Crystal & Symmetry & Case & Theory & Calculated energy gap [eV] & observed \\
\hline
InAlPBi & P222$_1$ & at the lattice parameters of InAlPSb & HSEsol & 0.28 & - \\
Cs$_2$MnCl$_5$Br & I4mm & - & r2SCAN0 & 2.49 & - \\
ordered Cs$_{0.5}$K$_{1.5}$ZnSe$_2$ & Cm & - & BLYP & 2.16 & - \\
CuIn3Sb2S2 & P-4m2 & - & LDA & 0.00 & - \\
yttrium selenide (Y$_2$Se$_3$) & R$\bar{3}$m & - & HSE06+D3 & 2.61 & - \\
monoclinic InSe & - & strained +2.25% in shear between [010] and [100] & r2SCAN+D4 & 1.34 & unstrained InSe (γ): band gap = 1.25 eV (direct, bulk) \\
Na3TeF & Pm-3m & -2.4% biaxial strain in the (001) plane & r2SCAN & 3.11 & - \\
antifluorite Rb$_2$O & - & - & PBEsol & 1.47 & - \\
lanthanum silver silicide (La$_2$AgSi) & Fm$\bar{3}$m & - & PBEsol & 0.00 & - \\
HfAg$_5$ intermetallic & P4/mmm & - & HISS & 0.00 & - \\
bismuth scandium aluminum oxide (Bi$_2$ScAlO$_6$) & R3 & +1.5% biaxial strain in (0001), no Poisson relaxation & N12-SX & 4.37 & - \\
copper indium gallium selenide (CuInGa$_4$Se$_8$) & P$\bar{4}$2m & - & SG4 & 0.40 & - \\
platinum bismuth telluride (PtBiTe) & Pmn2$_1$ & under uniaxial strain of +2.4% in the [001] direction & HSE06 & 0.00 & unstrained PtBiTe (pyrite type): band gap = 0 eV (a metal, no gap) \\
barium strontium telluride (BaSr$_2$Te$_3$) & P$\bar{3}$m1 & - & HSE06 & 2.39 & - \\
magnesium zinc oxide (MgZn$_5$O$_6$) & C222 & - & HSE06 & 2.83 & - \\
ReMoS4 & Amm2 & - & HSE06+D3(BJ) & 0.00 & - \\